First-principles data

With r²SCAN, we obtain for Ba2MgPt3Ge4 (barium magnesium platinum germanide) (P-4m2, No. 115) a mean Bader effective charge QB of Ba of 1.26 e, a mean Bader effective charge QB of Mg of 1.53 e, a mean Bader effective charge QB of Pt of -1.12 e and a mean Bader effective charge QB of Ge of -0.17 e.